First-principles data

According to AM05, Ta₅CrC₃N₃ (Imm2) has a N(E) within ~0.4 eV of EF of 0.284 states/eV per atom.
At the DFT-LDA level, AlB7N6P2 (Pm) (at 1.5 GPa) shows a N(E) within ~0.4 eV of EF of 0.120 states/eV per atom.